DFT results

formula & space group & case & functional & remark & result \\
\hline
orthorhombic TaMo₂ReS₈ & Pmm2, No. 25 & biaxially strained by +2% in the (010) plane, cell otherwise fixed & LDA & doubtful & electron effective mass 1.03 m_0 \\
tetragonal La₃V₃Tl₂C₂ & P4̄m2, No. 115 & - & PBE & - & E_form 0.11 eV atom⁻¹ \\